DFT results

Task: estimate the DFT (LDA) result for an isolated sheet of WMoS3Se (Cm, monoclinic) (1 layer).
Answer: cleavage energy 0.21 J/m²

Task: estimate the DFT-PBEsol result for PdRu3 (Imm2, orthorhombic).
Answer: density 12.51 g/cm³, mean distance to the nearest neighbour 2.623 Å, lattice constant a 2.709 Å, lattice constant b 8.597 Å, lattice constant c 4.671 Å and mean distance from Ru to its 12 nearest neighbours 2.678 Å

Q: What does DFT (LDA) give for alpha-quartz silicon(IV) oxide(0001) (P3_121, trigonal) (5.5 Å film)?
A: The electron affinity is 4.64 eV.
In experiments on SiO2 (amorphous), the electron affinity is 0.9 eV (298 K).

Task: estimate the DFT (LDA) result for HfThSi2O8 (I-4m2, tetragonal).
Answer: mean electronic relative permittivity 3.895, long-wavelength refractive index (mean over directions) 1.974 and birefringence (extraordinary less ordinary index) 0.056

Task: estimate the PW91 result for Mg2AsI(11-20) (R3m, rhombohedral) (11.2 Å film).
Answer: ionization potential 4.97 eV

Q: What does BLYP give for a Cl-for-Se substitution (ClSe) in manganese monoselenide (C2/m, monoclinic) (under +2% of biaxial strain in the (11-20) plane, 1 in 18) (remark: doubtful)?
A: The net spin moment of the cell is 0.000 μB and the largest spin moment on one atom is 4.261 μB.

Task: estimate the DFT-PBE result for IrPtSi2(0 0 1) (P2_1/m, monoclinic) (12.2 Å film).
Answer: surface energy 1.85 J/m²

Q: What does HSE06@PBE give for neutral antisite Ge on the Mg sublattice (GeMg) in MgZnSiGeO6 (R3, rhombohedral) (40-atom cell)?
A: The calculated widest gap near the Fermi level is 2.925 eV and the calculated gap between filled and empty levels is 2.925 eV.

Task: estimate the DFT-PBE result for a neutral missing Sn atom (VSn) (next to 1 Si and 3 Sn) in SiSn (R3m, rhombohedral) (32-atom cell).
Answer: mean outward shift of the defect site's first shell of neighbours -0.475 Å and largest shift of a host atom 0.616 Å

Task: estimate the DFT-PBEsol result for L11 NiCu(11-20) (R-3m, rhombohedral) (3.7 Å film).
Answer: surface energy 2.44 J/m²

Q: What does DFT-PBE give for a neutral missing Ta atom (VTa) (next to 8 W) in Ta2W (P4/mmm, tetragonal) (24-atom cell, W-rich)?
A: The defect formation energy is 4.82 eV.

Task: estimate the revPBE result for CaPd2As2(1 0 0) (I4/mmm, tetragonal) (6.5 Å film) (remark: doubtful: it includes the strain energy of another functional's geometry).
Answer: surface energy 0.75 J/m²

Q: What does DFT (LDA) give for magnesium carbodiimide (C2/m, monoclinic) (remark: doubtful)?
A: The mean electron mass is 0.92 electron masses.

Q: What does DFT (LDA) give for Sb2SeSI2 (Pmc21) (remark: doubtful: it includes the strain energy of another functional's geometry)?
A: The energy of mixing from SbSeI and SbSI in the Pnma structure is 3.963 meV/atom.

Q: What does DFT-r2SCAN give for HfZrNb2N4 (Pmm2)?
A: The density of states within about 0.4 eV of the Fermi level is 0.362 states/eV per atom and the energy of mixing from HfNbN2 and ZrNbN2 in the P-6m2 structure is 0.241 meV/atom.

Task: estimate the revPBE result for Ag3Sb (Pmmn, orthorhombic).
Answer: density of states within about 0.4 eV of the Fermi level 0.219 states/eV per atom

Q: What does DFT-PBE give for a Sn-for-Ga substitution (SnGa) in Ga2Al3 (C2/m, monoclinic) (1 in 16)?
A: The lattice constant a is 9.735 Å, the lattice constant b is 2.911 Å, the lattice constant c is 7.100 Å, the mean distance from the doped site to its 12 nearest neighbours is 3.009 Å and the change in volume per atom is 1.711 %.

Q: What does DFT-PBEsol give for a (111) film of SrF2 (about 10 Å thick)?
A: The ionization potential is 7.77 eV.

Q: What does DFT-PBE give for the (101) surface of TiSb2 (I4/mcm) (11.0 Å film)?
A: The work function is 4.23 eV.

Q: What does DFT-PBEsol give for Hf5TiC6 (C2/m, monoclinic)?
A: The volume is 11.9 Å³ per atom.

Q: What does DFT-PBEsol give for L12 TiCo3(1 1 1) (Pm-3m, cubic) (4.1 Å film) (remark: doubtful)?
A: The work function is 4.65 eV.

Q: What does PBE+D3(BJ) give for a neutral S vacancy (site 4 of 4) in TaW3S8 (Pmm2) (24-atom cell)?
A: The density of states within about 0.4 eV of the Fermi level is 0.259 states/eV per atom.

Q: What does DFT-r2SCAN give for neutral antisite Mg on the Cd sublattice (MgCd) in a sheet of MgCdI4 (36-atom cell)?
A: The ionization potential is 6.61 eV.

Q: What does PBE+D3(BJ) give for Ge3C(11-20) (P-6m2, hexagonal) (3.6 Å film) (remark: doubtful)?
A: The density of states within about 0.2 eV of the Fermi level is 0.385 states/eV per atom.